Simulation summary

Compound, Symmetry, Case, Theory, "Tr(κ_L)/3 at 300 K (BTE, ML interatomic potential) [W m-1 K-1]", Maximum directional lattice thermal conductivity κ_lat at T = 300 K (BTE with MLIP force constants) [W m-1 K-1], Lowest directional lattice thermal conductivity at 300 K from the Boltzmann transport equation with a machine-learning interatomic potential [W m-1 K-1], Ratio of maximum to minimum directional lattice thermal conductivity at 300 K from the Boltzmann transport equation with a machine learning interatomic potential, "Mean lattice contribution to the thermal conductivity at 300 K with all elements monoisotopic (Boltzmann equation, machine-learnt potential) [W m-1 K-1]", Average fractional linewidth Γ/ω at T = 300 K from the phonon BTE with an ML potential [%]
ThBiLa₃O₄Te, P4mm, temperature: 300, "Boltzmann equation in PET-MAD, on a structure that the potential relaxed and DFT didn't", 6.76, 9.15, 1.98, 4.63, 6.83, 1.21
InLa₃Po₆, Cmc2₁, temperature: 300, "Boltzmann equation in PET-MAD, on a structure that the potential relaxed and DFT didn't", 0.86, 0.95, 0.78, 1.23, 0.86, 2.28